{"compound": "strontium ruthenium silicide (Sr₈RuSi)", "space_group": "P4/nmm", "method": "r²SCAN", "density [g/cm³]": 2.93, "energy above competing phases [meV/atom]": 12, "cohesive energy [eV/atom]": 2.72, "states at Fermi level [per eV per atom]": 1.25}
{"compound": "lanthanum manganese oxide (La₂Mn₃O₉)", "space_group": "P3̄m1", "method": "r²SCAN", "density [g/cm³]": 6.11, "cohesive energy [eV/atom]": 5.70}
{"compound": "potassium tantalum selenide (KTaSe₃)", "space_group": "P6₃mc", "method": "r2SCAN+rVV10", "density [g/cm³]": 5.50, "energy above competing phases [meV/atom]": 16, "cohesive energy [eV/atom]": 4.55, "states at Fermi level [per eV per atom]": 0.12}
{"compound": "TlMnRhSe3", "space_group": "R3m", "method": "r²SCAN", "density [g/cm³]": 7.08, "energy above competing phases [meV/atom]": 41, "cohesive energy [eV/atom]": 3.67}
{"compound": "Cs₂MgSiSe₄", "space_group": "I4̄2m", "method": "r2SCAN+rVV10", "density [g/cm³]": 4.26, "energy above competing phases [meV/atom]": 48, "cohesive energy [eV/atom]": 3.59}
{"compound": "Heusler GdAu₂In", "method": "PBE", "density [g/cm³]": 12.56, "energy above competing phases [meV/atom]": -40, "cohesive energy [eV/atom]": 3.73, "states at Fermi level [per eV per atom]": 0.50}
{"compound": "Sr₄La₃Sb₄Cl₆", "space_group": "R3̄m", "method": "r²SCAN", "density [g/cm³]": 4.46, "energy above competing phases [meV/atom]": 47, "cohesive energy [eV/atom]": 4.32, "states at Fermi level [per eV per atom]": 0.29}
{"compound": "rubidium vanadium oxide (RbVO₂)", "space_group": "I4̄2d", "method": "r2SCAN+rVV10", "density [g/cm³]": 4.24, "cohesive energy [eV/atom]": 5.11, "states at Fermi level [per eV per atom]": 0.03}
{"compound": "Li3BiS3", "space_group": "R-3", "method": "r²SCAN", "density [g/cm³]": 3.79, "energy above competing phases [meV/atom]": 31, "cohesive energy [eV/atom]": 3.37}
{"compound": "Tm3O3(BO3)", "space_group": "P21/m", "method": "PBE", "density [g/cm³]": 8.25, "energy above competing phases [meV/atom]": 40}
{"compound": "orthorhombic perovskite KNbO₃", "experiment": "density 4.59 g/cm³ (298 K)", "method": "r2SCAN+rVV10", "density [g/cm³]": 4.65, "cohesive energy [eV/atom]": 6.08}
{"compound": "Gd2In", "space_group": "P63/mmc", "method": "r2SCAN+rVV10", "density [g/cm³]": 8.38, "energy above competing phases [meV/atom]": -22, "cohesive energy [eV/atom]": 4.24, "states at Fermi level [per eV per atom]": 0.83}
{"compound": "copper vanadium chloride (CuVCl₃)", "space_group": "P6̄c2", "method": "r2SCAN+rVV10", "density [g/cm³]": 3.61, "energy above competing phases [meV/atom]": 74, "cohesive energy [eV/atom]": 3.88}
{"compound": "BaCuSi₂O₆", "space_group": "I4/mmm", "method": "r2SCAN+rVV10", "density [g/cm³]": 4.29, "energy above competing phases [meV/atom]": 6, "cohesive energy [eV/atom]": 6.04}
{"compound": "FeSbO₄", "space_group": "I4₁md", "experiment": "FeSbO4 (rutile, P42/mnm): density 6 g/cm³ (powder)", "method": "r2SCAN+rVV10", "density [g/cm³]": 6.10, "energy above competing phases [meV/atom]": -76, "cohesive energy [eV/atom]": 4.86}
{"compound": "silver platinum chloride (AgPtCl₆)", "space_group": "R3̄", "method": "r2SCAN+rVV10", "density [g/cm³]": 4.87, "energy above competing phases [meV/atom]": 26, "cohesive energy [eV/atom]": 2.74, "states at Fermi level [per eV per atom]": 0.62}